First-principles data

Crystal	Space group	Case	Method	Remark	Result
Ru2IrSi3	P4/mmm	-	DFT (PBEsol)	-	N(E) within ~0.2 eV of EF 0.518 states/eV per atom; G_Hill 69.95 GPa; E_Hill 193.5 GPa; elastic stiffness coefficient c11 323.3 GPa; elastic stiffness coefficient c12 294.2 GPa; elastic stiffness coefficient c13 205.4 GPa
CoTeS	-	P on the S site in a sheet, sublattice concentration 1/12	r²SCAN+SOC	doubtful: it includes the strain energy of another functional's geometry	substitution energy 0.65 eV
Ni7Cu2	P-62m	(10-10) face, 5.9-Å-thick slab	DFT (PBEsol)	-	mean nearest-neighbour distance 2.360 angstrom; vertical distance between the film's topmost and bottommost nuclei 4.038 angstrom; separation of the closest pair of atoms 2.315 angstrom
Sc5GaN6	C2/m	Pb on the Sc site (site 2 of 3), sublattice concentration 1/15	DFT-LDA	doubtful: it includes the strain energy of another functional's geometry	substitution energy 7.31 eV
Cs3InF4	R3m	-	DFT (PBEsol)	-	elastic stiffness coefficient c44 9.75 GPa; VRH Poisson's ratio 0.317; speed of sound (longitudinal, polycrystalline) 2.630 km/s; polycrystalline transverse sound velocity 1.362 km/s; Debye temperature (elastic) 153.8 K
iridium monoboride	-	(100) slab, about 8 Å thick, with platinum in place of the outermost iridium	DFT-LDA	-	calculated bandgap energy 0.00 eV
HfMoSi	P-62m	(10-10) surface, 12.1 Å film	DFT (PBEsol)	-	surface energy σ 2.59 J m-2
Hg2Zn2STe3	P1	-	Stillinger-Weber (force field)	-	average volume per atom 28.7 Å^3/atom
Ca2In8Sn	Cmmm	Ga on the In site (site 3 of 3), sublattice concentration 1/24	HSE06 hybrid DFT	-	N(E) within ~0.4 eV of EF 0.433 states/eV per atom
Sc3SnCN	P-3m1	neutral Sc-on-Sn antisite defect, calculated in a cell of 36 atoms	DFT (PBEsol)	doubtful: the average over energy may be far from the value at the Fermi level itself, and can even change the other way	N(E) within ~0.4 eV of EF 0.429 states/eV per atom
monoclinic barium carbonate	-	neutral interstitial Cu atom, 40-atom supercell, elemental reference states	vdW-DF2	doubtful: it includes the strain energy of another functional's geometry	formation energy 4.11 eV
Hf4AuGeN2	P-6m2	(11-20) face, 8.0-Å-thick slab	HSEsol	doubtful: it includes the strain energy of another functional's geometry	surface energy σ 2.05 J m-2
BeZnS2	Pmn21	(010) face, 7.2-Å-thick slab	HLE17	-	E_vac − E_CBM 3.37 eV
WSi4C5	R3m	-	PET-MAD-S 1.6 (machine-learned potential)	-	formation enthalpy -0.11 eV atom⁻¹
Ca2Ag	I4/mcm	(100) face, 14.8-Å-thick slab	r2SCAN meta-GGA	-	N(E) within ~0.2 eV of EF 0.785 states/eV per atom
perovskite gadolinium manganite	-	(001) face, 10.6-Å-thick slab	HSE12	not the ground state	E_vac − E_VBM 4.89 eV